bare W(110) slab, reaction HfCp(NMe2)3 → Hf(C5H5)(NMe2)2* + NMe2* (HfCp(NMe2)3 = (cyclopentadienyl)tris(dimethylamido)hafnium) at a full inhibitor layer of butyltrihydroxysilane (bound by Si(nBu)(OH)3 → SiC4H11O3* + ½ H2; 5.4 per nm²), 1.48 nm² slab cell, gas phase at 10 Pa / transition-state theory on r2SCAN+rVV10 (remark: not checked against measurements; a surface atom is drawn up, over an unknown barrier; from a constrained structure, not a true saddle; with estimated vibrations) / log₁₀ of the Arrhenius prefactor for the surface reaction starting from the adsorbed state, in s⁻¹, at 250 °C: 8.2 / log10(k/s⁻¹) from the adsorbed state at 250 °C: -99.6
amorphous HfO2 with 6.7 OH per nm², reaction O-H* + Hf(NMe2)4 → O-Hf(NMe2)3* + HNMe2 (Hf(NMe2)4 = tetrakis(dimethylamido)hafnium) at a full inhibitor layer of butanoic acid (bound by nPrCOOH + OH* → C4H7O2* + H2O; 5.0 per nm²), 1.19 nm² cell / HSE06-D3(BJ)//r2SCAN+rVV10 (remark: not checked against measurements; from a constrained structure, not a true saddle; one patch of a glass that a learned potential made) / transition-state energy relative to the separated reactants: 5.47 eV / surface reaction barrier starting from the adsorbed state: 6.19 eV / ΔE<sub>TS</sub>, inhibited minus uninhibited surface, each at its best site: 7.52 eV
bare Cu(111) slab, reaction [C6H5N]H* + SiH2(NEt2)2 → [C6H5N]SiH2(NEt2)* + HNEt2 (SiH2(NEt2)2 = bis(diethylamino)silane) at a full inhibitor layer of aniline (bound by aniline → C6H6N* + ½ H2; 5.4 per nm²), less one molecule per cell,, A = 1.48 nm² per cell / r2SCAN+rVV10 (remark: not checked against measurements) / ΔE<sub>r</sub> for forming the adsorbed products from the non-interacting reactants: 1.61 eV / ΔE<sub>rxn</sub> (separated reactants → separated products): 1.34 eV
dried amorphous SiO2, with strained, exposed Si and 1.4 free OH per nm², reaction O-H* + Hf(MeCp)2Me(OMe) → O-Hf(MeCp)2Me* + MeOH (Hf(MeCp)2Me(OMe) = methoxo(methyl)bis(methylcyclopentadienyl)hafnium), 1.45 nm² cell / r2SCAN+rVV10 (remark: this method missed its lab check on barriers; one patch of a glass that a learned potential made; the slab has a lower form) / surface reaction barrier starting from the adsorbed state: 1.51 eV / transition-state energy relative to the separated reactants: -0.65 eV